Computed values

We ran DFT-r2SCAN on cubic BN (F-43m) doped with S on 3.12% of the N sites (2.7×10²¹ cm⁻³) (non-SOC calculation, ordered array of neutral impurities, host at its undoped r2SCAN lattice constants) (remark: not checked against measurements) and found that its Fermi energy above the conduction band edge for jellium doping of the pure host to the same electron density is 0.743 eV.

When SiHCl<sub>2</sub>* on Si-terminated tetragonal MoSi<sub>2</sub>(112) with Br* preadsorbed at 6.5 nm⁻² (simulation cell of 1.24 nm² in the surface plane) is calculated with optB88-vdW//rev-vdW-DF2 (remark: the same calculation in rev-vdW-DF2 missed its lab check on clean surfaces; the surface itself rearranges; the layer rearranges into a higher form than its reference, and a lower one may exist; an adsorbed state may be short-lived; the layer has a lower arrangement that the search missed), the shift in adsorption energy vs. the clean surface (positive if weaker) is 1.06 eV.

When CH3CHOH adsorbed on Ru(0001) precovered with 2.9 tmm per nm² (1.02 nm² cell, tmm: trimethylenemethane) is calculated with rev-vdW-DF2, the total net Bader charge summed over the adsorbate atoms is -0.31 e, the adsorbate-induced work function change is -0.15 eV and the highest unscaled harmonic adsorbate frequency ω<sub>max</sub> is 3467 cm-1.

We ran rev-vdW-DF2 on the reaction Al(CH<sub>3</sub>)<sub>3</sub>* → Al(CH<sub>3</sub>)<sub>2</sub>* + CH<sub>3</sub>* on Al/Ni-terminated NiAl(110) precovered with 5.3 CH<sub>3</sub> per nm² (simulation cell of 0.94 nm² in the surface plane) (remark: this method puts whole depositions too far uphill) and found that its reaction energy E<sub>rxn</sub>, non-interacting separate adsorbates is -0.25 eV.

When hexagonal cadmium(II) selenide [No. 186] (wurtzite, (0001)[1-100] shear, all other stress components relaxed) is calculated with DFT-r2SCAN, the initial shear modulus is 12.9 GPa.

When an O atom (bonded to 2 In and 2 Ga at 1.89 to 2.61 Å) in amorphous In-Ga-Zn oxide (In:Ga:Zn = 4:1:1) (defect-free, quenched sample 7) is calculated with HSE06 on r²SCAN geometries (remark: such values missed their lab check; a learned potential made the glass), the nuclear quadrupole coupling constant C_Q of ¹⁷O is 4.79 MHz.

We ran DD-PBE0 on Cl_i defect in amorphous In-Ga-Zn oxide, cation ratio In:Ga:Zn = 2:1:2 (at a site where it relaxes in charge state -1 to a chloride ion with one Cl–Zn bond of 2.36 Å and two Cl–In bonds of 2.58 and 2.83 Å, Fermi level at the CBM, relative to ½Cl<sub>2</sub>) (remark: a learned potential made the glass; not checked against measurements; one site in one model; includes a lasting rearrangement of the glass) and found that its E<sub>form</sub>, charge state -1 is -1.83 eV.

When a pair made of a vacant O site and an interstitial H atom in low quartz (silicon(IV) oxide) (M<sub>tot</sub> = 0 μ_B at q = +3, M<sub>tot</sub> = 1 μ_B at q = +2) is calculated with DFT-r2SCAN (remark: one charge is never the lowest (negative U); the pair isn't bound at some charges; an unsure charge correction; such values missed their lab check), the E<sub>rel</sub> (q = +3, from the q = +2 geometry) is 1.99 eV, the HR factor, q = +3, starting at the q = +2 geometry is 62, the effective phonon energy at charge +3, +3/+2 configuration coordinate is 28 meV and the effective phonon energy at charge +2, +3/+2 configuration coordinate is 35 meV.

When Au on Si's site next to Te on Si's site in diamond cubic Si [Fd-3m] (charge +1, spin 1, about C3v symmetry, nucleus: Si with 4 Si at 2.35 to 2.36 Å, 7.71 Å from the atom with the most spin, mean of 6 alike) is calculated with DFT-HSE06 (remark: the ground state is unsure), the Voronoi spin population of the atom is 0.015 electrons, the site-projected net spin of s character (PAW sphere) is 0.001 electrons, the p contribution to the site's PAW-sphere spin magnetisation is 0.006 electrons and the d-orbital spin population in the atom's PAW sphere is 0.001 electrons.

We ran r²SCAN+rVV10 on tetragonal PbTiO<sub>3</sub> (001) (space group P4mm) grown on SrO-terminated SrRuO<sub>3</sub>(001) and capped by SrO-terminated SrVO<sub>3</sub>(001), in short circuit (17 cation planes thick, ending in TiO2, cubic perovskite SrRuO3 and cubic perovskite SrVO3 strained to fit the film, abrupt single-domain model, polarized away from the top interface, planes counted from the interface that the polarization points away from) (remark: not checked against measurements) and found that its electronic density of states D(E<sub>F</sub>) in cation layer 13 is 0.019 per eV per cation, its electronic density of states D(E<sub>F</sub>) in cation layer 14 is 0.0015 per eV per cation, its electronic density of states D(E<sub>F</sub>) in cation layer 15 is 0.21 per eV per cation, its electronic density of states D(E<sub>F</sub>) in cation layer 16 is 0.0036 per eV per cation and its electronic density of states D(E<sub>F</sub>) in cation layer 17 is 0.17 per eV per cation.

When a pair made of Ti on the Si site and an interstitial H atom in 4H-carborundum (4H polytype, charge 0, spin 1/2, on the quasi-cubic site of Si, about Cs symmetry, nucleus: Si with 4 C at 1.83 to 1.90 Å, 3.16 Å from the atom with the most spin, mean of 2 alike) is calculated with DFT-HSE06 (remark: this charge is never the stable one; the isotropic part lacks core polarization), the isotropic hyperfine interaction with the ²⁹Si nucleus is -10.1 MHz and the ²⁹Si anisotropic hyperfine parameter b (with A∥ = a + 2b) is -0.81 MHz.

We ran ωB97X-D3(BJ) on the homogeneous gas-phase protolytic reaction between SiBr<sub>2</sub>(NH<sub>2</sub>)<sub>2</sub> and NH<sub>3</sub> producing SiBr(NH<sub>2</sub>)<sub>3</sub> and HBr and found that its length of the newly formed Si–N bond in the first product is 1.70 angstrom, its Mayer bond order between the newly bonded Si and N atoms in the first product is 1.28, its Hirshfeld stockholder charge on the first product's silicon atom is 0.43 e, its distance between the newly bonded H and Br atoms in the second product is 1.42 angstrom and its Mayer bond order of the new H-Br bond in the second product is 0.99.

When a Zr atom (bonded to 6 O at 2.03 to 2.28 Å and 1 H at 2.05 Å; bonded to the added H; 5.0 Å into the amorphous Hf0.5Zr0.5O2 from the SiO2/Hf0.5Zr0.5O2 interface nearest the channel's upper face) at interstitial H (charge -1; 4.7 Å into the amorphous Hf0.5Zr0.5O2 from the SiO2/Hf0.5Zr0.5O2 interface nearest the channel's lower face) in a stack of (001) silicon with Hf<sub>0.5</sub>Zr<sub>0.5</sub>O<sub>2</sub> over an interlayer of SiO<sub>2</sub> is calculated with r²SCAN ΔSCF on HSE06 geometries (remark: atoms' shifts narrowly missed their lab check; one small model of the interface; without the defect, a final state kept from drawing electrons into an empty level; a final state kept from drawing electrons into an empty level), the Zr 3d binding energy shift with respect to the same atom without the defect is -0.36 eV.

We ran DFT-HSE06 on an interstitial Pd atom in orthorhombic germanium(II) selenide (remark: a lower state may be missing; a charge may not be stable; unreliable, as a larger cell changes the relaxation energy greatly; this method missed its lab check on levels) and found that its relaxation energy for electron capture in charge state +1 is 0.25 eV and its average phonon energy for electron capture in charge state +1 is 18 meV.

We ran r²SCAN+rVV10 on an antiparallel bilayer of CdI2-type ZnBr2 on PtSe2 in AbC BaC stacking (sites lettered from the bottom, anions in capitals, strained to a common lattice) (remark: not checked against measurements) and found that its energy measured from that of the AbC AcB stacking sequence is -4.21 meV per unit cell, its d<sub>int</sub> (distance between the layers' facing atomic planes) is 3.245 angstrom, its electrostatic potential offset between vacuum plateaus (top minus bottom) is 141.2 mV, its in-plane rigid-layer mode frequency is 13.4 cm-1, its out-of-plane rigid-layer mode frequency is 26.5 cm-1 and its interlayer electron transfer (bottom to top) is -3.63 ×10¹² cm⁻².

When cubic ZnS (F-43m) with Al on 3.12% of the Zn sites (8.0×10²⁰ cm⁻³) (periodic array of neutral dopants, at the undoped r2SCAN lattice, no spin-orbit coupling) is calculated with HSE06 on r²SCAN geometries (remark: not checked against measurements; the sampled k-points may miss some valleys), the Fermi energy above the conduction band edge for jellium doping of the pure host to the same electron density is 1.058 eV.

We ran ωB97M-V//ωB97X-D3(BJ) on the vapor-phase ligand metathesis of ReF<sub>6</sub> with SiH<sub>2</sub>Cl<sub>2</sub> giving ReHF<sub>5</sub> and SiHCl<sub>2</sub>F (remark: not checked against measurements; strong spin-orbit coupling is left out) and found that its H(products) − H(reactants) at 298 K is -62.2 kJ mol⁻¹, its Gibbs free energy of the products relative to the reactants at 100 °C and 1 bar is -72.3 kJ mol⁻¹, its Gibbs free energy of the products relative to the reactants at 200 °C and 1 bar is -75.1 kJ mol⁻¹, its Gibbs free energy of the products relative to the reactants at 300 °C and 1 bar is -77.8 kJ mol⁻¹ and its Gibbs free energy of the products relative to the reactants at 400 °C and 1 bar is -80.5 kJ mol⁻¹.

We ran DFT-HSE06 on Mg on Al's site in θ-Al2O3 [C2/m] (charge 0, spin 1/2, on the Al site with 6 O at a mean 1.93 Å, about C1 symmetry, nucleus: O with 3 Al at 1.76 to 1.90 Å, 2.94 Å from the atom with the most spin) (remark: HSE06, which gave the structure, may spread the hole too far) and found that its isotropic hyperfine interaction with the oxygen-17 nucleus is -6.17 MHz, its anisotropic part b of the ¹⁷O hyperfine interaction (A∥ = a<sub>iso</sub> + 2b) is -6.61 MHz, its ¹⁷O NQCC is 2.45 MHz, its nuclear quadrupole coupling asymmetry η is 0.26, its Voronoi spin population of the atom is 0.036 electrons and its site-projected net spin of s character (PAW sphere) is 0.001 electrons.

We ran rev-vdW-DF2 on an ordered monolayer of C6H6O (R-OH → RO* + ½ H2, R = phenyl) on bare Au(111) (3.92 molecules per nm², 2 per cell) (remark: not checked against measurements; without the herringbone reconstruction) and found that its energy of reaction per attached molecule starting from the unfunctionalised substrate and the gas (negative if downhill) is 0.42 eV, its reaction energy per unit area relative to the uncoated surface and gas-phase molecules (negative = favorable) is 1.6 eV/nm² and its bare-surface work function Φ<sub>0</sub> is 5.49 eV.

When the reaction TiCl4 → TiCl3* + Cl* (dissociative adsorption) on bare amorphous InGaZnO4 (1.16 nm² cell) is calculated with r²SCAN+rVV10 (remark: one patch of a glass that a learned potential made), the change in the cell's outward dipole with the products adsorbed, from the surface before the step is -0.27 e Å.

When Cl interstitial at the perfect screw dislocation in cubic germanium [No. 227] (Burgers vector 1/2⟨110⟩, line along ⟨110⟩, core structure: glide set, reconstructed with a double period, one defect per 16.1 Å of line) is calculated with DFT-r2SCAN (remark: this method missed its lab check in Si; the clean core has a lower form, which was corrected for), the binding energy to the dislocation (positive = attractive) at a Fermi level 0.05 eV above the VBM is 2.50 eV and the binding energy to the dislocation (positive = attractive) at a Fermi level 0.15 eV above the VBM is 2.50 eV.

When Pca2₁ ZrO<sub>2</sub> with 6.25% Ga on cation sites, compensated by vacancies on 1.56% of O sites (film orientation (001), -2% biaxial strain, single quasi-random Zr<sub>30</sub>Ga<sub>2</sub>O<sub>63</sub> supercell, lowest unconstrained path located for switching 32 formula units) is calculated with DFT-PBEsol (remark: not checked against measurements; its saddle is one of uniform reversal), the switching barrier E<sub>b</sub> is 29.4 meV per formula unit.

When a surface Al atom (bonded to 3 N, and to Cl of the adsorbate; 1.7 Å below the adsorbate-free surface's top heavy atom; one of 2 alike) beside intact adsorbed AlCl3 on (0001)-oriented AlN with three-quarters of a monolayer of fluorine atoms, referenced to the topmost aluminum layer (adsorbate coverage of 1.00 per nm²) is calculated with PBEsol ΔSCF on r²SCAN+rVV10 geometries (remark: its lab check passed, but had no case like this; the slab has an unscreened polarization field; partly dissociated, with a bond stretched by over 18%; the slab's own field lowers the top's lines by roughly 0.55 eV against the substrate's; at best metastable, as a reacted form is lower; a bond of the surface opens), the binding energy offset of the aluminum 2p3/2 photoemission peak from the substrate's own peak is 0.14 eV.

When O<sub>3</sub> adsorbed on the Rh(100) surface is calculated with r²SCAN+rVV10//rev-vdW-DF2 (remark: the same calculation in rev-vdW-DF2 missed its lab check on binding energies; a stray imaginary mode, so a lower structure may lie near; some starts fell apart, so it may be short-lived), the ΔG<sub>ads</sub> (harmonic approximation, 200 °C, 10 Pa) is -2.42 eV, the ΔG<sub>ads</sub> (harmonic approximation, 300 °C, 10 Pa) is -2.18 eV and the ΔG<sub>ads</sub> (harmonic approximation, 400 °C, 10 Pa) is -1.94 eV.

When the ligand transfer F* + AlCl(CH3)2 → Cl* + AlF(CH3)2, which hands Cl to a top Zr atom (originally bonded to 5 F and 3 O; already with 1 Cl in place of as many F) on fluorinated monoclinic ZrO<sub>2</sub>(-111) surface at a F coverage of 18.0 nm⁻² (lateral cell area of 1.33 nm²) is calculated with RPBE//r²SCAN+rVV10 (remark: not checked against measurements; the starting surface has a lower form; the surface is metastable, as it has a lower form), the energy of adsorption before the reaction step (negative if bound) is -0.04 eV and the reaction energy from the separated reactants to the adsorbed products, before desorption is 0.63 eV.

When Pca2₁ Hf<sub>0.75</sub>Zr<sub>0.25</sub>O<sub>2</sub> with 6.25% Mg on cation sites, compensated by vacancies on 3.12% of O sites (zero pressure, single Hf<sub>23</sub>Zr<sub>7</sub>Mg<sub>2</sub>O<sub>62</sub> SQS realization, uniform (no nucleation or domain walls) switching via Pbcm with through-plane O displacement past the cations) is calculated with DFT-r2SCAN (remark: the same calculation in r2SCAN+rVV10 missed its lab check; real films switch at far lower fields), the forward-switching intrinsic E<sub>c</sub>, from the steepest gradient of the energy–polarization path is 21.8 MV/cm and the intrinsic coercive field from max. dE/dP along the path, backward switching is 16.6 MV/cm.

We ran DD-PBE0 on HSE06 geometries on a pair made of Ga on the Hf site and a vacant O site in ordered Hf<sub>0.5</sub>Zr<sub>0.5</sub>O<sub>2</sub> [No. 7] (polar orthorhombic phase, Hf and Zr in alternate (001) planes, charge 0, spin 1/2, on the O site with 2 Hf and 1 Zr at a mean 2.11 Å, about C1 symmetry, nucleus: O with 1 Hf at 2.03 Å and 2 Zr at 2.04 to 2.13 Å, 2.75 Å from the atom with the most spin) (remark: this charge is never the stable one) and found that its isotropic hyperfine interaction with the oxygen-17 nucleus is -22.8 MHz, its anisotropic part b of the ¹⁷O hyperfine interaction (A∥ = a<sub>iso</sub> + 2b) is -3.40 MHz, its ¹⁷O NQCC is -1.04 MHz and its Voronoi spin population of the atom is 0.042 electrons.

We ran HSE06 on r²SCAN geometries on a Ga atom (bonded to 4 O at 1.81 to 1.88 Å) (the lower in coupling of 2 such) in amorphous oxide of In and Ga in the atomic ratio 1:5 (sample 8, generated by quenching, no defect introduced) (remark: such values missed their lab check; a learned potential made the glass) and found that its NQCC C_Q for Ga-71 is 13.9 MHz.

When an isolated Nb atom adsorbed at the B-type ledge of Pt(111) (triangular microfacet geometry) is calculated with transition-state theory on RPBE with PBEsol's prefactor (remark: the same calculation in r2SCAN+rVV10 missed its lab check on barriers; the adatom is metastable, as it's lower once it enters or rearranges the surface; the program warned about an electronic state; the prefactor is assumed, and may be tenfold off; only a scale, as the barrier is under 3 kT), the exchange-mediated step-descent rate per path, 100 °C is 2.1e+11 s⁻¹, the exchange-mediated step-descent rate per path, 250 °C is 4.9e+11 s⁻¹ and the exchange-mediated step-descent rate per path, 400 °C is 7.9e+11 s⁻¹.

We ran r²SCAN+rVV10 on the reaction AsH2C(CH3)3(g) → AsHC(CH3)3* + H* (dissociative adsorption) at two atoms of one trimer (bare As and bare As) on (2×2) reconstruction of clean InAs(111)B (1.92 nm² slab cell) (remark: not checked against measurements) and found that its energy of adsorption before reaction, with negative values for bound states is -0.45 eV and its E<sub>rxn</sub> (product vs. separated reactants) is -0.38 eV.

When cubic barium difluoride [No. 225] (fluorite, sheared on the (001) plane in the [100] direction, all other stresses relaxed to zero) is calculated with DFT-r2SCAN (remark: this method missed its lab check; in r2SCAN an instability sets in before the peak), the τ<sub>ideal</sub> (true shear stress, first peak) is 7.91 GPa and the theoretical shear strength normalised by the shear modulus is 0.300.

We ran DFT-r2SCAN on migration of the Ti<sub>Be</sub>–Va<sub>Be</sub> pair in α-beryllium monoxide (path: the lowest for long-range travel within one plane, charge 0) (remark: a rival form or path lies close; not checked against measurements) and found that its migration volume (positive if pressure raises the barrier) is 3.9 Å^3, its slope of migration energy vs. tensile biaxial strain in the (001) plane is -230 meV/%, its (∂E<sub>m</sub>/∂ε)_min over orientations, uniaxial stress along [100], tension positive is -157 meV/% and its maximum strain derivative of the migration barrier over orientations, uniaxial stress along [100] (tensile strain positive) is -7 meV/%.